Calculated properties

r²SCAN run on CaIrIn2 in Cmcm finished: formation energy = -0.56 eV/atom
r2SCAN+U run on NaMnSi2O6 clinopyroxene finished: shear modulus = 70 GPa, Young's modulus = 177 GPa